Computed values

the gas-phase reaction Rh(thd)(CO)2 + NH3 → Rh(NH2)(CO)2 + Hthd, thd: 2,2,6,6-tetramethyl-3,5-heptanedionato / ωB97M-V//PBE0-D3(BJ) (remark: not checked against measurements) / reaction enthalpy at 298 K 159.5 kJ/mol / Gibbs energy of reaction at 298 K and 1 bar 142 kJ/mol / Gibbs energy of reaction at 500 K and 1 bar 129 kJ/mol / Gibbs energy of reaction at 700 K and 1 bar 116 kJ/mol
gas-phase oxidative addition WCp2 + CH3OH → WH(CH3O)Cp2 / PW6B95-D3(BJ)//ωB97X-D3(BJ) (remark: the same calculation in ωB97M-V missed its lab check on transition metals' reaction enthalpies; strong spin-orbit coupling is left out) / reaction enthalpy at 298 K -158.4 kJ/mol
the gas-phase reaction Al(CH3)3 + SiCl(OSiH3)3 → Al(CH3)2Cl + Si(CH3)(OSiH3)3, second reactant: a molecular model of a chloride; surface modeled: silica / PW6B95-D3(BJ)//ωB97X-D3(BJ) (remark: not checked against measurements) / reaction enthalpy at 298 K -85.0 kJ/mol
gas-phase reaction Zn(NEt2)2 + HF → ZnF(NEt2) + HNEt2 / r²SCAN-D4//PBE0-D3(BJ) (remark: not checked against measurements) / reaction enthalpy at 298 K -50.7 kJ/mol
gas-phase ligand exchange Ru(C2H5)Cp(CO)2 + Al(CH3)2Cl → RuCpCl(CO)2 + Al(C2H5)(CH3)2 / r²SCAN-D4//ωB97X-D3(BJ) (remark: not checked against measurements) / reaction enthalpy at 298 K 97.7 kJ/mol
gas-phase reaction cyclo[C(CH(CH3)2)CH2CH2C(CH3)CHCH] → cyclo[C(CH(CH3)2)CHCH2C(CH2)CHCH] + H2 / ωB97M(2)//PBE0-D3(BJ) (remark: not checked against measurements) / reaction enthalpy at 298 K 123.7 kJ/mol
vapor-phase SiCl$_2$ insertion into a bond of ScBr$_3$ producing Sc(SiBrCl$_2$)Br$_2$ / CCSD(T)//ωB97X-D3(BJ) (remark: the same calculation in ωB97M-V missed its lab check on transition metals' reaction enthalpies; the bond is only partly broken in the product) / reaction enthalpy at 298 K -91.8 kJ/mol
gas-phase protolysis Ti(N(CH3)2)4 + HCl → Ti(N(CH3)2)3Cl + HN(CH3)2 / r²SCAN-D4//ωB97X-D3(BJ) (remark: the same calculation in ωB97M-V missed its lab check on transition metals' reaction enthalpies) / reaction enthalpy at 298 K -110.9 kJ/mol
VOCl$_3$ + SiH$_4$ → VH(SiH$_3$O)Cl$_3$ (addition, gas phase) / ωB97M-V//ωB97X-D3(BJ) (remark: not checked against measurements) / reaction enthalpy at 298 K 2.1 kJ/mol / Gibbs energy of reaction at 100 °C and 1 bar 48.3 kJ/mol / Gibbs energy of reaction at 200 °C and 1 bar 61.3 kJ/mol / Gibbs energy of reaction at 300 °C and 1 bar 74.3 kJ/mol / Gibbs energy of reaction at 400 °C and 1 bar 87.1 kJ/mol
gas-phase reaction Ru(EtCp)(dmpd) + Si(OH)4 → Ru(OSi(OH)3)(EtCp) + Hdmpd, second reactant: a molecular model of a silanol, in a model with no Si-H; surface modeled: silica; Hdmpd: 2,4-dimethyl-1,3-pentadiene, dmpd: 2,4-dimethylpentadienyl / r²SCAN-D4//ωB97X-D3(BJ) (remark: not checked against measurements; the new group bends back onto the metal, which a surface may not allow) / reaction enthalpy at 298 K 146.9 kJ/mol
gas-phase reaction RuO4 → RuO3 + O / CCSD(T)//PBE0-D3(BJ) (remark: not checked against measurements) / reaction enthalpy at 298 K 370.9 kJ/mol
the gas-phase reaction SnH3(OH) → SnH2 + H2O / CCSD(T)//PBE0-D3(BJ) (remark: not checked against measurements) / reaction enthalpy at 298 K 84.1 kJ/mol
gas-phase reaction SiCl2(CH3)2 → C2H6 + SiCl2 / rev-vdW-DF2//PBE0-D3(BJ) (remark: not checked against measurements) / reaction enthalpy at 298 K 189.2 kJ/mol
gas-phase reaction Y(OEt)3 → Y(OH)(OEt)2 + C2H4 / ωB97M-V//PBE0-D3(BJ) (remark: not checked against measurements) / reaction enthalpy at 298 K 56.3 kJ/mol / Gibbs energy of reaction at 298 K and 1 bar 9 kJ/mol / Gibbs energy of reaction at 500 K and 1 bar -25 kJ/mol / Gibbs energy of reaction at 700 K and 1 bar -60 kJ/mol
gas-phase reaction TaF4(NEt2) → TaF4(NHEt) + C2H4 / PBE0-D3(BJ) (remark: not checked against measurements) / reaction enthalpy at 298 K 88.9 kJ/mol / reaction entropy at 298 K and 1 bar 170 J/(mol K)
H + WOCl$_4$ → HCl + WOCl$_3$ (abstraction, gas phase) / ωB97M-V//ωB97X-D3(BJ) (remark: this method missed its lab check on transition metals' reaction enthalpies; strong spin-orbit coupling is left out) / reaction enthalpy at 298 K -161.1 kJ/mol / Gibbs energy of reaction at 100 °C and 1 bar -186.6 kJ/mol / Gibbs energy of reaction at 200 °C and 1 bar -192.8 kJ/mol / Gibbs energy of reaction at 300 °C and 1 bar -198.6 kJ/mol / Gibbs energy of reaction at 400 °C and 1 bar -204.1 kJ/mol
gas-phase reaction SiHMe3 + HF → SiHMe2F + CH4 / r²SCAN-D4//PBE0-D3(BJ) / reaction enthalpy at 298 K -150.6 kJ/mol
the gas-phase ligand exchange CuI + SiH2Cl2 → CuCl + SiH2ClI / CCSD(T)//ωB97X-D3(BJ) (remark: not checked against measurements) / reaction enthalpy at 298 K 58.1 kJ/mol
gas-phase reaction Hf(CH3O)3Cp + Si(NH2)4 → Hf(NHSi(NH2)3)(CH3O)2Cp + CH3OH, second reactant: a molecular model of an amino group; surface modeled: silicon nitride / PBE0-D3(BJ)//ωB97X-D3(BJ) (remark: not checked against measurements; the new group bends back onto the metal, which a surface may not allow) / reaction enthalpy at 298 K 30.0 kJ/mol
gas-phase reaction ZrEt4 + HF → ZrEt3F + C2H6 / PBE0-D3(BJ) (remark: not checked against measurements) / reaction enthalpy at 298 K -239.7 kJ/mol / reaction entropy at 298 K and 1 bar -8 J/(mol K)
gas-phase reaction cyclo[C(CH3)CH2CH2CH2CH] → MeCpH + H2, MeCpH: 1-methylcyclopentadiene / optB88-vdW//PBE0-D3(BJ) (remark: not checked against measurements) / reaction enthalpy at 298 K 86.4 kJ/mol
gas-phase reaction RhF5 → RhF4 + F / rev-vdW-DF2//PBE0-D3(BJ) (remark: not checked against measurements) / reaction enthalpy at 298 K 218.1 kJ/mol
gas-phase reaction TaF5 + H2 → TaHF4 + HF / PBE0-D3(BJ) (remark: not checked against measurements) / reaction enthalpy at 298 K 152.5 kJ/mol / reaction entropy at 298 K and 1 bar 33 J/(mol K)
gas-phase reaction GaMe2(OiPr) + NH3 → GaMe2(NH2) + iPrOH / ωB97M-V//PBE0-D3(BJ) (remark: not checked against measurements) / reaction enthalpy at 298 K 22.3 kJ/mol / Gibbs energy of reaction at 298 K and 1 bar 15 kJ/mol / Gibbs energy of reaction at 500 K and 1 bar 7 kJ/mol / Gibbs energy of reaction at 700 K and 1 bar -1 kJ/mol
the gas-phase reaction Te(NEtMe)2 + NH3 → Te(NH2)(NEtMe) + HNEtMe / ωB97M(2)//PBE0-D3(BJ) (remark: not checked against measurements) / reaction enthalpy at 298 K 11.2 kJ/mol
the gas-phase protolysis SiH3N(CH3)2 + HI → SiH2IN(CH3)2 + H2 / PBE0-D3(BJ)//ωB97X-D3(BJ) / reaction enthalpy at 298 K -90.5 kJ/mol
gas-phase oxidative addition MoHCp(CO)2 + SiH4 → MoH2(SiH3)Cp(CO)2 / PBE0-D3(BJ)//ωB97X-D3(BJ) (remark: the same calculation in ωB97M-V missed its lab check on transition metals' reaction enthalpies; the bond is only partly broken in the product) / reaction enthalpy at 298 K -155.8 kJ/mol
gas-phase reaction SiMe2(NMe2)2 + NH3 → SiMe(NH2)(NMe2)2 + CH4 / ωB97M(2)//PBE0-D3(BJ) / reaction enthalpy at 298 K -67.4 kJ/mol
oxidative-addition channel of the gas-phase Rh(acac)(CO) + HCl reaction leading to RhH(acac)Cl(CO), acac: acetylacetonate / PW6B95-D3(BJ)//ωB97X-D3(BJ) (remark: the same calculation in ωB97M-V missed its lab check on transition metals' reaction enthalpies) / reaction enthalpy at 298 K -111.5 kJ/mol
gas-phase reaction SeH2 + NH3 → SeH(NH2) + H2 / r²SCAN-D4//PBE0-D3(BJ) (remark: not checked against measurements) / reaction enthalpy at 298 K 104.2 kJ/mol
gas-phase reaction Ni(MeCp)2 + H2O → Ni(MeCp)(OH) + MeCpH / r²SCAN-D4//PBE0-D3(BJ) (remark: not checked against measurements) / reaction enthalpy at 298 K 97.5 kJ/mol
the gas-phase reaction AlH2Br → AlHBr + H / CCSD(T)//PBE0-D3(BJ) (remark: not checked against measurements) / reaction enthalpy at 298 K 350.3 kJ/mol